Relaxed structures from a DFT study of the C vacancy at the Si core of the 30° Shockley partial in SiC (F-43m)

They can include metastable forms and reference structures, such as a clean host or a free molecule. Learned potentials proposed many of the starting structures, and made any amorphous part.

The defect in the dipole's cell (C287Si288, charge +1, net moment 1 μB), relaxed in r2SCAN:
575
Lattice="16.4965 -15.1155 0.7512 15.6266 15.1155 -0.6638 0 0 12.3218" pbc="T T T"
C 9.607 7.229 -0.263
Si 20.344 5.353 -0.176
C 20.325 7.229 -0.178
Si 11.404 7.853 -0.184
Si 22.094 7.867 -0.236
C 11.419 9.75 -0.163
Si 13.276 2.826 -0.086
Si 18.623 2.836 -0.08
C 13.225 4.711 -0.137
C 18.578 4.716 -0.126
Si 15.005 5.339 -0.12
C 14.987 7.225 -0.131
Si 16.768 7.852 -0.131
C 16.77 9.737 -0.107
Si 13.217 10.371 -0.107
Si 18.548 10.363 -0.127
C 18.567 12.247 -0.075
Si 11.672 0.301 0.046
Si 16.956 0.316 0.046
C 16.864 2.199 -0.049
C 13.259 12.263 -0.04
Si 15.061 12.898 -0.022
Si 15.276 -2.201 0.145
C 9.978 -0.361 0.118
C 15.193 -0.316 0.06
C 20.639 -0.283 0.088
C 13.511 -2.831 0.17
C 18.89 -2.814 0.185
Si 9.992 -2.25 0.23
Si 20.673 -2.178 0.203
C 22.517 -5.334 0.334
C 6.465 -5.387 0.448
Si 8.255 -4.811 0.362
Si 24.3 -4.682 0.419
C 8.276 -2.991 0.359
C 24.29 -2.697 0.396
Si 4.705 -2.234 0.545
Si 26.137 -2.159 0.656
C 4.732 -0.338 0.656
Si 3.044 0.317 0.741
C 31.669 -0.321 0.838
C 26.216 -0.268 0.917
Si 29.914 0.32 0.886
C 3.233 2.209 0.912
Si 5.056 2.817 0.975
Si 26.521 2.894 1.118
C 5.096 4.711 1.062
C 24.741 2.363 1.239
C 26.542 4.767 1.156
Si 6.903 5.312 1.196
C 7.368 -0.5 1.259
C 8.787 2.145 1.321
C 10.526 4.701 1.335
Si 22.997 5.4 1.275
C 22.985 7.262 1.288
Si 8.707 7.864 1.252
Si 24.509 0.514 1.401
Si 10.567 2.808 1.389
Si 21.276 2.849 1.379
C 15.906 4.712 1.428
C 21.242 4.729 1.357
Si 12.314 5.334 1.386
Si 17.679 5.342 1.414
C 12.303 7.226 1.369
C 17.659 7.224 1.405
Si 14.092 7.852 1.406
Si 19.433 7.852 1.374
C 14.103 9.743 1.431
C 19.431 9.731 1.395
Si 15.891 10.37 1.445
C 14.186 2.196 1.478
C 19.528 2.206 1.464
Si 15.956 2.828 1.477
C 15.928 12.26 1.505
Si 17.717 12.894 1.493
C 12.533 -0.323 1.624
C 17.88 -0.314 1.595
Si 9.002 0.269 1.573
Si 14.288 0.312 1.589
Si 19.639 0.328 1.569
C 14.395 -12.901 1.683
Si 16.182 -12.272 1.666
C 16.228 -10.381 1.728
Si 18.016 -9.757 1.743
Si 16.226 -4.717 1.745
C 16.187 -2.83 1.697
Si 12.615 -2.207 1.71
Si 17.957 -2.2 1.697
Si 12.691 -9.734 1.771
C 12.692 -7.853 1.793
C 18.032 -7.864 1.769
Si 14.467 -7.229 1.765
Si 19.819 -7.245 1.809
C 14.452 -5.344 1.755
C 19.814 -5.348 1.795
Si 10.891 -4.73 1.815
Si 21.601 -4.735 1.85
C 10.86 -2.85 1.781
C 21.565 -2.828 1.798
Si 7.359 -2.302 1.839
C 23.414 -7.89 1.929
Si 9.139 -7.24 1.89
C 9.127 -5.375 1.905
C 25.215 -5.332 1.983
Si 5.576 -4.761 2.004
C 5.589 -2.891 2.034
Si 23.351 -2.27 1.954
Si 27.023 -4.726 2.115
Si 5.795 0.273 2.113
C 27.051 -2.828 2.185
Si 28.873 -2.213 2.256
C 2.182 -0.326 2.273
Si 0.433 0.315 2.32
C 28.986 -0.317 2.393
Si 27.245 0.339 2.459
C 5.988 2.152 2.506
C 27.368 2.229 2.627
Si 25.662 5.388 2.719
Si 7.817 2.741 2.784
Si 23.891 2.953 2.797
C 7.813 4.66 2.773
C 23.875 4.798 2.801
Si 9.607 5.315 2.848
C 9.607 7.225 2.818
Si 22.095 7.871 2.845
C 22.185 2.164 2.898
C 13.221 4.707 2.943
Si 20.345 5.349 2.903
C 14.987 7.224 2.949
C 20.326 7.228 2.902
Si 11.402 7.853 2.897
Si 16.769 7.853 2.95
C 11.415 9.753 2.916
C 11.486 2.184 2.972
C 16.864 2.198 3.028
Si 13.269 2.819 2.996
Si 18.622 2.833 2.997
C 18.578 4.714 2.952
Si 15.003 5.337 2.961
C 16.776 9.741 2.973
Si 13.214 10.373 2.973
Si 18.558 10.368 2.953
C 13.25 12.266 3.04
C 18.598 12.259 3.003
C 15.205 -0.319 3.134
C 20.515 -0.333 3.132
Si 11.589 0.302 3.138
Si 16.958 0.313 3.117
Si 22.255 0.264 3.139
Si 15.051 12.898 3.058
C 17.053 -12.905 3.196
Si 13.524 -12.263 3.24
Si 18.852 -12.278 3.211
C 13.518 -2.838 3.249
Si 15.278 -2.205 3.223
C 9.794 -0.342 3.218
C 13.563 -10.375 3.296
C 18.902 -10.386 3.284
Si 20.699 -9.77 3.343
Si 15.344 -9.749 3.277
C 15.354 -7.861 3.301
Si 11.804 -7.233 3.345
Si 17.134 -7.237 3.305
C 11.788 -5.356 3.339
C 17.122 -5.349 3.295
Si 13.555 -4.721 3.295
Si 18.9 -4.728 3.318
C 18.857 -2.839 3.267
Si 9.947 -2.218 3.314
Si 20.625 -2.217 3.299
C 10.032 -7.865 3.402
C 20.719 -7.872 3.363
Si 22.513 -7.256 3.445
C 22.521 -5.345 3.419
Si 8.219 -4.733 3.449
C 6.456 -5.372 3.529
Si 24.321 -4.727 3.507
C 8.181 -2.816 3.451
C 24.343 -2.807 3.492
Si 4.766 -2.242 3.621
Si 26.179 -2.196 3.734
C 4.943 -0.35 3.713
Si 3.142 0.302 3.803
C 31.635 -0.322 3.918
Si 24.706 0.505 3.917
C 26.351 -0.31 3.986
Si 29.883 0.32 3.969
C 3.257 2.196 3.986
Si 5.071 2.805 4.049
C 5.102 4.704 4.135
Si 26.529 2.898 4.199
C 26.543 4.765 4.238
C 24.767 2.314 4.302
Si 6.905 5.309 4.274
Si 8.71 7.855 4.338
C 8.753 2.125 4.421
C 10.518 4.691 4.418
C 21.243 4.708 4.425
Si 22.995 5.39 4.36
C 12.301 7.223 4.449
C 22.983 7.254 4.366
C 19.517 2.194 4.541
Si 10.554 2.794 4.477
Si 21.269 2.822 4.472
C 15.906 4.71 4.508
Si 12.311 5.328 4.467
Si 17.679 5.339 4.493
C 17.658 7.222 4.485
Si 19.432 7.849 4.453
Si 14.091 7.85 4.486
C 14.102 9.742 4.509
C 19.428 9.728 4.478
Si 15.891 10.37 4.522
C 14.188 2.195 4.555
Si 15.956 2.826 4.556
C 15.929 12.26 4.578
Si 17.719 12.896 4.563
Si 16.174 -12.272 4.746
C 12.539 -0.327 4.672
C 17.849 -0.323 4.677
C 23.201 -0.309 4.663
Si 14.29 0.309 4.651
Si 19.596 0.316 4.663
C 14.384 -12.902 4.762
C 16.224 -10.382 4.808
Si 18.012 -9.755 4.824
C 18.029 -7.864 4.849
Si 14.464 -7.231 4.847
C 14.447 -5.347 4.838
Si 16.219 -4.722 4.827
C 10.859 -2.857 4.836
C 16.175 -2.836 4.78
Si 12.614 -2.212 4.777
Si 17.94 -2.209 4.782
Si 8.931 0.261 4.825
Si 12.69 -9.735 4.853
C 12.69 -7.856 4.876
Si 19.818 -7.244 4.89
C 19.813 -5.349 4.874
Si 10.89 -4.736 4.881
Si 21.601 -4.723 4.932
C 21.575 -2.824 4.872
Si 23.366 -2.179 4.94
C 23.416 -7.895 5.01
Si 9.136 -7.248 4.951
C 9.127 -5.383 4.951
C 25.222 -5.351 5.073
Si 5.573 -4.767 5.096
C 5.576 -2.901 5.147
Si 7.337 -2.296 5.101
Si 27.024 -4.731 5.204
C 27.055 -2.831 5.281
Si 28.872 -2.21 5.346
C 2.192 -0.324 5.316
Si 0.439 0.315 5.374
Si 5.719 0.289 5.366
C 28.974 -0.313 5.496
Si 27.219 0.345 5.573
C 5.955 2.176 5.605
C 7.341 -0.489 5.682
C 27.364 2.232 5.712
Si 25.656 5.389 5.801
Si 7.798 2.755 5.876
Si 23.892 2.899 5.872
C 7.807 4.668 5.856
C 23.882 4.771 5.873
Si 9.605 5.316 5.932
C 9.609 7.222 5.903
Si 22.093 7.861 5.924
C 22.16 2.214 6.005
C 13.225 4.711 6.024
C 18.576 4.71 6.031
Si 15.005 5.338 6.041
Si 20.344 5.34 5.981
C 14.986 7.225 6.029
C 20.325 7.219 5.977
Si 11.404 7.851 5.979
Si 16.766 7.851 6.03
C 11.421 9.749 5.998
Si 18.547 10.363 6.033
Si 22.248 0.337 6.14
C 11.504 2.185 6.051
C 16.859 2.195 6.11
Si 13.276 2.825 6.075
Si 18.619 2.829 6.081
C 16.769 9.737 6.054
Si 13.218 10.371 6.053
C 18.565 12.248 6.085
C 13.262 12.264 6.119
Si 15.063 12.899 6.137
C 15.183 -0.32 6.219
C 20.503 -0.312 6.203
Si 11.673 0.3 6.208
Si 16.942 0.31 6.203
C 17.056 -12.905 6.269
Si 13.52 -12.265 6.324
Si 18.856 -12.279 6.285
C 13.505 -2.835 6.331
C 18.858 -2.835 6.342
Si 15.268 -2.206 6.306
C 9.979 -0.362 6.279
C 13.563 -10.377 6.377
C 18.903 -10.387 6.359
Si 15.344 -9.75 6.358
Si 20.701 -9.773 6.419
C 15.354 -7.862 6.382
C 20.72 -7.874 6.442
Si 11.798 -7.23 6.427
Si 17.135 -7.237 6.386
C 11.778 -5.35 6.421
C 17.122 -5.349 6.375
Si 13.548 -4.72 6.377
Si 18.901 -4.724 6.396
Si 9.991 -2.252 6.391
Si 20.63 -2.198 6.365
C 10.023 -7.853 6.483
Si 22.515 -7.253 6.523
C 22.52 -5.342 6.496
Si 8.254 -4.814 6.523
C 8.275 -2.994 6.52
C 24.324 -2.777 6.532
C 6.464 -5.392 6.608
Si 24.316 -4.7 6.575
Si 4.704 -2.234 6.705
Si 26.15 -2.176 6.819
C 4.731 -0.338 6.817
Si 3.042 0.318 6.901
C 31.669 -0.321 6.993
Si 29.915 0.319 7.041
C 26.295 -0.285 7.093
C 3.233 2.209 7.073
Si 5.056 2.817 7.136
C 5.097 4.711 7.223
Si 26.521 2.9 7.282
C 26.544 4.769 7.319
C 7.368 -0.501 7.42
C 24.749 2.349 7.396
Si 6.903 5.313 7.358
Si 22.997 5.39 7.433
C 22.986 7.256 7.446
Si 8.708 7.866 7.416
C 8.787 2.144 7.483
C 10.526 4.701 7.499
C 21.239 4.729 7.513
Si 12.315 5.334 7.548
C 12.303 7.226 7.532
Si 19.433 7.852 7.53
C 14.187 2.195 7.64
C 19.52 2.204 7.626
Si 10.568 2.808 7.552
Si 15.956 2.825 7.639
Si 21.271 2.85 7.551
C 15.907 4.71 7.589
Si 17.679 5.34 7.574
C 17.659 7.223 7.564
Si 14.092 7.852 7.568
C 14.102 9.744 7.594
C 19.43 9.731 7.553
Si 15.89 10.37 7.606
C 23.092 -0.316 7.665
Si 9.003 0.268 7.735
Si 19.6 0.32 7.73
Si 24.729 0.533 7.734
C 15.927 12.261 7.666
Si 17.716 12.895 7.654
C 14.393 -12.902 7.841
Si 16.18 -12.273 7.825
C 12.534 -0.324 7.787
C 17.852 -0.319 7.759
Si 14.29 0.311 7.754
C 16.228 -10.382 7.888
Si 18.015 -9.757 7.903
Si 12.691 -9.733 7.933
C 18.031 -7.866 7.929
Si 14.466 -7.23 7.926
C 14.448 -5.346 7.916
Si 16.221 -4.72 7.906
C 10.859 -2.851 7.943
C 16.178 -2.834 7.858
C 21.56 -2.827 7.945
Si 12.615 -2.209 7.872
Si 17.944 -2.205 7.859
C 12.691 -7.854 7.954
Si 19.818 -7.243 7.968
C 19.812 -5.35 7.953
Si 10.89 -4.732 7.976
Si 21.597 -4.719 8.006
Si 7.359 -2.302 8
Si 23.335 -2.165 7.976
C 23.415 -7.89 8.091
Si 9.138 -7.244 8.05
C 9.127 -5.377 8.066
C 25.219 -5.336 8.146
Si 5.576 -4.761 8.163
C 5.589 -2.891 8.194
Si 27.025 -4.728 8.28
Si 5.795 0.273 8.274
C 27.062 -2.833 8.351
Si 28.881 -2.215 8.42
C 2.181 -0.326 8.433
Si 0.432 0.315 8.481
C 29.025 -0.321 8.563
Si 27.298 0.328 8.642
C 5.988 2.153 8.667
C 27.375 2.229 8.79
Si 7.817 2.742 8.945
C 7.813 4.662 8.934
Si 25.664 5.394 8.881
Si 23.893 2.958 8.967
C 23.88 4.807 8.962
Si 9.606 5.319 9.012
C 9.606 7.231 8.983
Si 22.096 7.875 9.002
C 11.487 2.184 9.134
C 22.168 2.232 9.087
C 13.222 4.707 9.105
C 18.579 4.717 9.113
Si 15.004 5.337 9.122
Si 20.343 5.362 9.06
C 14.988 7.225 9.11
C 20.325 7.237 9.058
Si 11.402 7.855 9.06
Si 16.77 7.853 9.11
C 16.776 9.741 9.134
C 11.415 9.753 9.082
Si 13.213 10.373 9.137
Si 18.558 10.368 9.113
Si 22.227 0.342 9.197
C 16.866 2.199 9.193
Si 13.27 2.82 9.158
Si 18.624 2.835 9.162
C 13.251 12.266 9.207
C 18.598 12.259 9.164
Si 15.052 12.898 9.222
C 15.211 -0.318 9.304
C 20.501 -0.309 9.296
Si 11.591 0.303 9.3
Si 16.966 0.315 9.29
C 17.053 -12.904 9.356
Si 13.528 -12.262 9.402
Si 18.852 -12.277 9.371
C 18.903 -10.385 9.445
Si 15.347 -9.747 9.438
C 13.52 -2.837 9.412
C 18.862 -2.832 9.424
Si 15.281 -2.204 9.388
Si 20.633 -2.195 9.442
C 9.796 -0.342 9.38
C 13.567 -10.373 9.457
Si 20.7 -9.766 9.503
C 15.356 -7.859 9.462
C 20.721 -7.867 9.523
Si 11.806 -7.23 9.507
Si 17.137 -7.234 9.466
C 11.79 -5.353 9.501
C 17.124 -5.345 9.455
Si 13.557 -4.719 9.457
Si 18.904 -4.72 9.475
Si 9.947 -2.217 9.476
C 10.035 -7.86 9.564
Si 22.515 -7.244 9.602
C 22.522 -5.332 9.574
Si 8.22 -4.731 9.609
Si 24.315 -4.679 9.646
C 8.182 -2.814 9.611
C 24.331 -2.75 9.601
C 6.457 -5.369 9.688
Si 4.766 -2.242 9.781
Si 26.178 -2.184 9.891
C 4.943 -0.349 9.873
Si 3.141 0.303 9.964
C 31.645 -0.322 10.086
Si 29.897 0.32 10.139
Si 24.791 0.541 10.09
C 3.257 2.197 10.146
C 26.423 -0.315 10.181
Si 5.071 2.807 10.209
C 5.103 4.707 10.296
Si 26.542 2.914 10.366
C 26.554 4.78 10.4
Si 6.905 5.314 10.434
C 24.785 2.354 10.486
Si 22.996 5.411 10.516
C 22.985 7.27 10.526
Si 8.704 7.874 10.497
C 8.753 2.127 10.581
Si 10.554 2.795 10.638
Si 21.269 2.881 10.616
C 10.519 4.692 10.579
C 21.237 4.752 10.588
Si 12.312 5.329 10.628
C 12.302 7.223 10.611
C 17.659 7.224 10.646
Si 14.092 7.85 10.647
Si 19.433 7.852 10.614
C 19.429 9.73 10.639
C 23.223 -0.264 10.726
C 14.19 2.197 10.718
C 19.529 2.213 10.71
Si 15.958 2.828 10.719
C 15.908 4.712 10.67
Si 17.68 5.342 10.655
C 14.103 9.741 10.672
Si 15.891 10.369 10.684
C 15.93 12.26 10.741
Si 17.719 12.895 10.725
C 12.542 -0.325 10.835
Si 14.294 0.312 10.816
Si 19.645 0.335 10.83
C 14.388 -12.901 10.925
Si 16.177 -12.27 10.908
C 16.189 -2.827 10.943
Si 12.616 -2.209 10.939
Si 17.959 -2.198 10.945
C 17.885 -0.311 10.859
C 16.227 -10.379 10.969
Si 18.015 -9.752 10.984
Si 12.698 -9.727 11.014
C 18.033 -7.859 11.01
C 12.696 -7.848 11.037
Si 14.47 -7.225 11.008
Si 19.821 -7.236 11.049
C 14.454 -5.341 10.999
C 19.82 -5.339 11.033
Si 10.893 -4.732 11.043
Si 16.227 -4.715 10.988
C 10.862 -2.853 10.998
C 21.583 -2.806 11.021
Si 8.931 0.262 10.986
Si 9.14 -7.239 11.111
C 9.129 -5.376 11.111
Si 21.605 -4.706 11.082
Si 23.357 -2.126 11.052
C 23.415 -7.887 11.169
C 25.21 -5.314 11.231
Si 5.574 -4.765 11.256
C 5.577 -2.899 11.307
Si 7.337 -2.294 11.261
Si 27.02 -4.723 11.367
C 27.044 -2.829 11.449
Si 28.868 -2.208 11.511
C 2.195 -0.324 11.479
Si 0.442 0.315 11.539
Si 5.719 0.29 11.527
C 28.986 -0.313 11.673
Si 27.23 0.345 11.741
C 7.341 -0.488 11.842
C 5.955 2.177 11.765
C 27.373 2.233 11.877
Si 7.797 2.756 12.036
Si 23.909 2.961 12.029
C 7.807 4.67 12.015
C 23.889 4.813 12.034
Si 25.666 5.407 11.96
C 22.173 2.3 12.138
Si 9.605 5.319 12.09
Si 22.404 0.465 12.232
C 11.504 2.186 12.212
C 17.058 -12.905 12.431
Si 18.857 -12.277 12.446
Si 13.526 -12.262 12.487
C 13.567 -10.373 12.539
C 18.905 -10.385 12.52
Si 15.348 -9.746 12.52
C 15.359 -7.857 12.543
Si 17.14 -7.231 12.547
C 17.133 -5.339 12.536
Si 13.553 -4.715 12.538
Si 20.702 -9.771 12.58
C 20.721 -7.87 12.602
C 10.03 -7.84 12.644
Si 11.804 -7.222 12.587
C 11.783 -5.344 12.582
Si 18.914 -4.712 12.556
Si 22.515 -7.25 12.682
